Calculated properties

Crystal  Space group  Theory  Result  measured
rhombohedral ordered Mg<sub>0.5</sub>Zn<sub>0.5</sub>O  R-3m  r2SCAN meta-GGA  net spin moment 0.00 μB/atom  -
hexagonal Li<sub>6</sub>CuAsS<sub>2</sub>  P6<sub>3</sub>/mmc  HSE06 hybrid DFT  calculated direct band gap 1.65 eV  -
orthorhombic MnSe  Pnma  DFT (PBE)  calculated density 7.67 g cm⁻³; cohesive energy (E<sub>coh</sub>) 3.34 eV/atom  MnSe (Fm-3m): density 5.55 g/cm³ (288 K), cohesive energy 680 kJ/mol, or 3.52 eV per atom (heats of formation)
tetragonal CdThV<sub>2</sub>O<sub>8</sub>  I-4m2  HSE06 hybrid DFT  calculated VBM–CBM gap 4.62 eV  -
monoclinic Sc<sub>4</sub>N<sub>2</sub>S<sub>3</sub>  C2/c  r2SCAN meta-GGA  calculated VBM–CBM gap 1.63 eV  -
orthorhombic LiNb<sub>3</sub>O<sub>6</sub>  Immm  r2SCAN+D4  atomic volume 11.7 A^3/atom  -
RaSnSe2  Cm  vdW-DF-cx  net spin moment 0.00 μB/atom  -
monoclinic UO<sub>3</sub>  C2/m  r2SCAN meta-GGA  calculated density 7.17 g cm⁻³; E<sub>compound</sub> − E<sub>competing</sub> phases 14 meV/atom; cohesive energy (E<sub>coh</sub>) 6.72 eV/atom  UO3 (phase not stated): density 8.34 g/cm³
trigonal La<sub>10</sub>Tl<sub>3</sub>I<sub>4</sub>  P31m  r2SCAN meta-GGA  maximum local magnetic moment 0.21 μ_B; volume magnetization μ<sub>0M</sub> 0.05 T; modulus of the electron spin polarization P(E<sub>F</sub>) 5 %; magnetic energy difference ΔE = E<sub>other</sub> − E<sub>FM</sub> (lowest-energy other order) 5 meV per magnetic atom  -
tetragonal ZnFe<sub>4</sub>CrO<sub>8</sub>  I-4m2  r2SCAN+U  calculated density 5.13 g cm⁻³; E<sub>compound</sub> − E<sub>competing</sub> phases 135 meV/atom  -
rhombohedral MgAl<sub>2</sub>O<sub>4</sub>  R3m  HSE06 hybrid DFT  calculated direct band gap 6.53 eV; calculated density 3.61 g cm⁻³; E<sub>compound</sub> − E<sub>competing</sub> phases 53 meV/atom  MgAl2O4 (spinel, Fd-3m): density 3.59 g/cm³ (ceramic)
cubic V<sub>11</sub>Al<sub>5</sub>  Pm-3m  r2SCAN meta-GGA  net spin moment 0.00 μB/atom  -